DFT results

compound	symmetry	functional	remark	ΔH_f [eV/atom]	measured
SrAgBiSe3	#11	LDA	doubtful: it includes the strain energy of another functional's geometry	-0.83	-
TaNb2Mo2Si10	#69	r2SCAN+D3(BJ)	-	-0.48	-
MoW3Os2Te8	P1	PET-OMAD-S (machine-learned potential)	-	-0.05	-
MgIn2Ru3Co6C3	#12	PET-OMat-S (machine-learned potential)	-	-0.01	-
ordered Zr0.5Ti0.5Si2	#2	r²SCAN	-	-0.57	-
Cu2GeTe3	#44	r²SCAN	-	-0.12	Cu2GeTe3 (phase not stated): formation enthalpy -92 kJ/mol, or -0.159 eV/atom (298 K, EMF)
YGa5Al	P4/mmm	HSE06	-	-0.26	-
MnZnF4	#14	r²SCAN	not the ground state	-2.76	-